DFT results

compound	symmetry	case	functional	formation energy [eV per atom]
KWSbO₆	F-43m	-	r2SCAN	-1.96
Ni5Zr3Te6	Cm	-	r2SCAN+rVV10	-0.63
ThFeP₂	Cccm	NSP calculation	r2SCAN	-0.88
Gd₂CF₂	P-3m1	-	r2SCAN	-2.59
P3O4F5	P1	-	r2SCAN+D4	-2.40
MoBeB	Cmcm	-	r2SCAN	-0.06
Fr2TlScCl6	Fm-3m	-	HSEsol	-2.04
NaCrFeP₂	P4/nmm	-	r2SCAN	-0.43